Calculated properties

Within r2SCAN, H at an interstitial site complexed with Hf-site Ti in m-hafnium(IV) oxide (charge-state-specific ground-state geometry) (remark: not checked against measurements) is found to have an Ω$_{rel}$ at q = 0 of -2.2 Å³.